First-principles data

A Zr atom (bonded to 6 O at 1.94 to 2.32 Å; 3.5 Å from the defect's centre; 1.3 Å into the amorphous ZrO2 from the interface) at interstitial H (charge +1; 4.6 Å into the amorphous ZrO2 from the interface) in a stack of ZrO2 on SiO2 (both amorphous) was studied in HSE06 ΔSCF (remark: atoms' shifts narrowly missed their lab check; one small model of the interface), where its Zr 3d binding energy shift with respect to the same atom without the defect equals 0.25 eV.